When a top Hf atom (originally bonded to 6 F) carrying 2 NH3 on amorphous HfOF2 (1.39 nm² cell) is calculated with r2SCAN+rVV10 (remark: a state may be metastable; one site of one small amorphous model), the Bader net atomic charge (NAC) of Hf is 2.81 e, the net Bader charge of all ligands is 0.26 e, the outward atomic displacement of Hf is 0.11 angstrom, the bond length from the Hf atom to its nearest bonded surface atom is 2.06 angstrom and the remaining surface coordination of the Hf atom, ligands excluded is 5.
We ran r2SCAN+rVV10 on a top Hf atom (originally bonded to 6 F; already out on the surface, 6.3 Å from its lattice site) carrying 1 THF on F-covered monoclinic HfO2(-111), 18.3 F atoms/nm² (in a rebuilt form of the surface, 1.31 nm² cell) (remark: a state may be metastable; the surface has many rebuilt forms, and lower ones may exist; the surface is metastable, as it has a lower form) and found that its Bader net atomic charge (NAC) of Hf is 2.85 e, its net Bader charge of all ligands is 0.16 e, its outward atomic displacement of Hf is -0.29 angstrom, its bond length from the Hf atom to its nearest bonded surface atom is 2.04 angstrom and its remaining surface coordination of the Hf atom, ligands excluded is 3.